Simulation summary

Crystal	Space group	Case	Functional	Volume [Å^3/atom]
PbHfBa<sub>2</sub>O<sub>6</sub>	P4/mmm, tetragonal	-2.4% strain applied along the [001] axis	r2SCAN+SOC	14.9
Al<sub>3</sub>Cu<sub>3</sub>Ru<sub>4</sub>	C2/m, monoclinic	-	PET-OMAD-S (machine-learned potential)	12.8